DFT results

1. Cu/Ni3/Co1/Ni1/Re1/Zn1 at +2% strain: DFT (PBEsol) strain energy E$_{strain}$ of the magnet/cap stack 2.02 J m-2